Calculated properties

Within GGA-PBE, Fe2CoNi [P4/mmm, #123] is found to have a density of 8.24 g/cm³, an energy above competing phases of 82 meV/atom, a cohesive energy of 4.89 eV/atom and a states at Fermi level of 1.30 per eV per atom.